Q: What does RPBE//rev-vdW-DF2 give for breakdown of CH3N(CH3)CH2CHN(CH3)CH3 already adsorbed on Co/Si-terminated CoSi2(110) into CH3N(CH3)CH2CH* and N(CH3)2* (remark: not checked against measurements)?
A: The reaction energy relative to isolated adsorbed species, without coadsorbate interactions is -0.96 eV.

Task: estimate the HISS result for an As dangling bond (backed by two Ga and one As) with Se in place of the As near the interface of Al2O3 on As-terminated GaAs(001) (1.2 Å into the GaAs from interface 2, the lower As-terminated (001) face of GaAs against Al2O3) (remark: one site in one model; not checked against measurements).
Answer: passivation reaction energy (negative if exothermic) exchanging atoms with trigonal Se and grey As (Fermi level at mid-gap of GaAs) -0.31 eV

Task: estimate the rev-vdW-DF2//r2SCAN+rVV10 result for GaN(0001), with three F for every four top Ga atoms, after replacing 1.9 N per nm² by 3 F each (1.05 nm² cell) (remark: the polar slab has an unscreened field).
Answer: vacuum-level shift ΔE_vac from the unmodified surface, with the slab-interior potential as reference -0.20 eV

Q: What does RPBE//r2SCAN+rVV10 give for the etch step (*GeH)(*Si)2Si(OH) + HF(g) + HF(g) → (*GeH)(*Si)SiF(OH) + *SiH + HF(g) (HF breaking the Si-Si back bond, with a second HF as the proton's relay) on Si0.5Ge0.5(100) surface with OH on the Si atom and H on the Ge atom of every dimer, on alternating sides of the dimer row (at the Si that starts bonded to O at 1.66, Si at 2.35, Si at 2.36 and Ge at 2.47 Å, whose 2.35 Å bond breaks, 1.22 nm² cell) (remark: not checked against measurements; a better way to the gas may need less; one random arrangement of the alloy)?
A: The desorption energy of the gas-phase product is 0.15 eV.

Task: estimate the DD-PBE0 on HSE06 geometries result for a carbon–titanium defect pair (CO–TiHf) in HfZrO4 (hafnium zirconium oxide) (Pc) (polar orthorhombic phase, Hf and Zr in alternate (001) planes, charge +1, spin 1/2, on the O site with 2 Hf and 1 Zr at a mean 2.11 Å, about C1 symmetry) (remark: this charge is never the stable one).
Answer: total carbon spin population 0.60 electrons, total hafnium spin population 0.06 electrons, total oxygen spin population 0.28 electrons, total titanium spin population -0.04 electrons and total zirconium spin population 0.10 electrons

Task: estimate the r2SCAN-D4//ωB97X-D3(BJ) result for the gas-phase reaction Ru(C2H5)Cp(CO)2 + Si(NH2)(OSiH3)3 → Ru(NHSi(OSiH3)3)Cp(CO)2 + C2H6 (second reactant: a molecular model of an amino group on oxide; surface modeled: silicon oxynitride) (remark: not checked against measurements).
Answer: enthalpy of the singlet transition state for step 3 of 3 relative to the separated reactants at 298 K 36.8 kJ mol⁻¹

Q: What does r2SCAN give for an O atom (bonded to 2 In and 1 Ga; to 3 In and 1 Ga without the defect; 3.22 Å from the defect) at an O vacancy (charge +2; the missing O was bonded to 2 In and 1 Ga; nearest metals Ga at 2.3 Å, In at 2.5 Å, In at 2.6 Å, Zn at 2.9 Å and In at 3.1 Å) in amorphous In-Ga-Zn oxide (In:Ga:Zn = 3:2:1) (remark: such values missed their lab check; a learned potential made the glass)?
A: The C_Q(¹⁷O) is 4.55 MHz and the asymmetry parameter of the nuclear quadrupole interaction is 0.44.

Q: What does binary-encounter-Bethe (BEB) theory on G0W0 levels//ωB97X-D3(BJ) give for gaseous SiH2Ph (name: dihydrido(phenyl)silicon) (remark: not checked against measurements)?
A: The energy of the electron-impact ionisation cross-section maximum is 67 eV.

Task: estimate the r2SCAN result for an O atom (bonded to 1 Ga and 2 Zn; 3.94 Å from the defect) at an O vacancy holding two H (charge 0; as two H on metals; the missing O was bonded to 1 Ga and 3 Zn; nearest metals Ga at 1.8 Å, Zn at 2.1 Å, Zn at 2.2 Å, Zn at 3.1 Å and Zn at 3.2 Å) in a-GaZnO (Ga:Zn = 1:2) (remark: not checked against measurements; a learned potential made the glass; includes a lasting rearrangement of the glass; with the core hole its sign may differ).
Answer: initial-state ΔBE(O 1s) vs. the O mean in the defect-free film -0.35 eV and ΔEB(O 1s, initial state) with respect to the same site in the defect-free cell 0.09 eV

Task: estimate the RPBE at r2SCAN's lattice result for interstitial H next to interstitial H in hexagonal La2O3 (P-3m1) (charge 0, C2h symmetry, local vibrational mode: the 2nd highest of 4, mainly a rattling of the whole H2 molecule).
Answer: mode frequency (harmonic) 788 cm⁻¹

Q: What does LAK on r2SCAN geometries give for a Zn atom (bonded to 3 O and 1 H; to 4 O without the defect; 1.68 Å from the defect) at an O vacancy holding one H (charge +1; as H on metal; the missing O was bonded to 1 Ga and 2 Zn; nearest metals Zn at 1.7 Å, Zn at 1.8 Å, Ga at 2.9 Å, Zn at 3.0 Å and Zn at 3.5 Å) in amorphous Ga-Zn oxide (Ga:Zn = 1:5) (remark: such values missed their lab check; a learned potential made the glass)?
A: The ⁶⁷Zn quadrupolar coupling constant C_Q is 49.7 MHz.

Task: estimate the HSE06 on r2SCAN geometries result for a Zn atom (bonded to 4 O at 1.94 to 2.02 Å) (the lower in coupling of 2 such) in amorphous In-Ga-Zn-O (In:Ga:Zn = 1:1:4) (defect-free, quenched sample 6) (remark: such values missed their lab check; a learned potential made the glass; the sign means little, as η is near 1).
Answer: ⁶⁷Zn quadrupolar coupling constant C_Q -12.3 MHz